DFT results

r2SCAN+rVV10 run on W(110) with half a monolayer of O adsorbed at three-fold hollows in a (2×1) pattern, surface W atom (bonded to H, O and 10 W; 1.2 Å below the adsorbate-free surface's top heavy atom) beside the adsorbed product of the step SiH3(NiPr2) → SiH3* + NiPr2*, surface concentration Γ = 0.88 nm⁻² (remark: the product may have lower forms) finished: bonded W–H distance = 2.06 Å, bonded W–O distance = 2.08 Å, shortest W-W bond distance = 2.65 Å, longest W-W bond distance = 3.19 Å